BEEF-vdW gives the (101̄0) face of Zr₃Ir₂AuAl₃ [P6̄2m] (18.9 Å film) a D(E) averaged from about 0.2 eV below to about 0.2 eV above EF of 0.507 states/eV per atom.
HISS gives Se substituting for Nb in Sr2AlNbO6 [Fm-3m] (1 in 4) (remark: doubtful) a calculated largest energy gap near the Fermi level of 2.070 eV.
r²SCAN predicts that Mn4Ir2Co4NiPdGa4 [I-42m] has a crystal density of 10.47 g/cm3, a mean nearest-neighbour (NN) spacing of 2.514 Å, a cell length a of 5.901 Å, a c-axis length of 11.70 Å, a Ni–neighbour distance averaged over the 8 closest atoms of 2.490 Å and a Pd–neighbour distance averaged over the 8 closest atoms of 2.583 Å.
HSE06 predicts that P substituting for N in Sr3NBi [Pm-3m] (1 in 7) (remark: doubtful: it includes the strain energy of another functional's geometry) has a substitutional energy of -0.3 eV.
r2SCAN+SOC gives As on the Ge site (AsGe) in Y₄SiGeS₂ [I4̄m2] (1 in 4) a substitutional energy of -1.8 eV.
r²SCAN gives a two-dimensional crystal of VPtSe₃Te [Pm] (1 layer) (remark: doubtful) a work function Φ of 5.3 eV.
r²SCAN gives Cd8O5SeTe2 [Pmm2] a mean atomic volume of 21 Å^3/atom.
PET-OMat-S+D3(BJ) (machine-learned potential) predicts that the (100) surface of Sr5N2S2 [C2/m] (11.3 Å film) has a surface energy σ of 0.6 J/m².
PBEsol predicts that the (112̄0) face of platinum monoboride (PtB) [P3̄m1] (4.6 Å film) has a D(E) averaged from about 0.2 eV below to about 0.2 eV above EF of 0.303 states/eV per atom.
LDA gives neutral antisite N on the P sublattice (NP) in Ga₄N₂PAs [Cm] (32-atom cell) a D(E) averaged from about 0.4 eV below to about 0.4 eV above EF of 0.094 states/eV per atom.
PBEsol predicts that PdRuF6 [R-3] has an isotropic shear modulus μ (Hill approximation) of 22.32 GPa, a Young's modulus E in the Hill approximation of 55.61 GPa, an elastic constant C11 of 57.55 GPa, an elastic constant C12 of 11.73 GPa, an elastic constant C13 of 32.43 GPa and an elastic constant C33 of 77.04 GPa.
PBEsol predicts that K3Ag3Sb2 [R-3m] has a calculated largest energy gap near the Fermi level of 1.088 eV and a calculated energy gap between occupied and unoccupied states of 1.088 eV.